DFT-HSE06 run on Y2O2Se (space group P-3m1) finished: lattice thermal conductivity in its best direction at 300 K by the Boltzmann equation in HSE06 = 14.75 W/(m K)
DFT-HSE06 run on Al5C3N (space group P63/mmc) finished: lattice thermal conductivity in its best direction at 300 K by the Boltzmann equation in HSE06 = 18.08 W/(m K), share of the lattice thermal conductivity in HSE06 at 300 K that is left in grains of 50 nm = 56.3 %
DFT-HSE06 run on Ba2NdSbO6 (space group R-3, rhombohedral) finished: lattice thermal conductivity in its best direction at 300 K by the Boltzmann equation in HSE06 = 1.40 W/(m K)
DFT-HSE06 run on B20 ruthenium monosilicide, temperature: 300 finished: lattice thermal conductivity in its best direction at 300 K by the Boltzmann equation in HSE06 = 19.62 W/(m K), mean lattice thermal conductivity with one isotope of each element at 300 K by the Boltzmann equation in HSE06 = 20.70 W/(m K), share of the heat-carrying phonons' scattering that is by four-phonon collisions at 300 K by the Boltzmann equation in HSE06 = 2.5 %, free path beyond which half of the heat is carried at 300 K by the Boltzmann equation in HSE06 = 73.1 nm, lattice thermal conductivity along a at 300 K by the Boltzmann equation in HSE06 = 19.62 W/(m K), lattice thermal conductivity along b at 300 K by the Boltzmann equation in HSE06 = 19.62 W/(m K)
DFT-HSE06 run on BiRhTe (space group P213) finished: lattice thermal conductivity in its best direction at 300 K by the Boltzmann equation in HSE06 = 11.78 W/(m K)
DFT-HSE06 run on beta-GaO(OH) (space group Pmn21), temperature: 300 finished: lattice thermal conductivity in its best direction at 300 K by the Boltzmann equation in HSE06 = 15.64 W/(m K), mean lattice thermal conductivity with one isotope of each element at 300 K by the Boltzmann equation in HSE06 = 11.01 W/(m K), share of the heat-carrying phonons' scattering that is by four-phonon collisions at 300 K by the Boltzmann equation in HSE06 = 5.5 %, free path beyond which half of the heat is carried at 300 K by the Boltzmann equation in HSE06 = 27.5 nm, lattice thermal conductivity along a at 300 K by the Boltzmann equation in HSE06 = 15.64 W/(m K), lattice thermal conductivity along b at 300 K by the Boltzmann equation in HSE06 = 8.42 W/(m K)
DFT-HSE06 run on Cd4TeS3 (space group R3m) finished: lattice thermal conductivity in its best direction at 300 K by the Boltzmann equation in HSE06 = 5.70 W/(m K)
DFT-HSE06 run on ordered Sc0.5Ga0.5N (space group Pmc21, orthorhombic) finished: lattice thermal conductivity in its best direction at 300 K by the Boltzmann equation in HSE06 = 50.46 W/(m K)
DFT-HSE06 run on magnesium zirconate (MgZrO3) (space group R3c, rhombohedral) finished: lattice thermal conductivity in its best direction at 300 K by the Boltzmann equation in HSE06 = 11.11 W/(m K)
DFT-HSE06 run on Cu2HgSiTe3Se (space group Cm) finished: lattice thermal conductivity in its best direction at 300 K by the Boltzmann equation in HSE06 = 1.78 W/(m K)
DFT-HSE06 run on Mg2CoTa2O8 (magnesium cobalt tantalum oxide) (space group C2/c, monoclinic), temperature: 300 (remark: without scattering by spins) finished: lattice thermal conductivity in its best direction at 300 K by the Boltzmann equation in HSE06 = 5.37 W/(m K), mean lattice thermal conductivity with one isotope of each element at 300 K by the Boltzmann equation in HSE06 = 4.38 W/(m K), lattice thermal conductivity along a at 300 K by the Boltzmann equation in HSE06 = 3.87 W/(m K), lattice thermal conductivity along b at 300 K by the Boltzmann equation in HSE06 = 3.96 W/(m K), lattice thermal conductivity along c at 300 K by the Boltzmann equation in HSE06 = 5.28 W/(m K)
DFT-HSE06 run on Zn3Hf2O7 (zinc hafnium oxide) (space group Cmc21, orthorhombic), temperature: 300 finished: lattice thermal conductivity in its best direction at 300 K by the Boltzmann equation in HSE06 = 3.62 W/(m K), mean lattice thermal conductivity with one isotope of each element at 300 K by the Boltzmann equation in HSE06 = 3.54 W/(m K), share of the heat-carrying phonons' scattering that is by four-phonon collisions at 300 K by the Boltzmann equation in HSE06 = 6.6 %, free path beyond which half of the heat is carried at 300 K by the Boltzmann equation in HSE06 = 45.7 nm, lattice thermal conductivity along a at 300 K by the Boltzmann equation in HSE06 = 3.59 W/(m K), lattice thermal conductivity along b at 300 K by the Boltzmann equation in HSE06 = 3.62 W/(m K)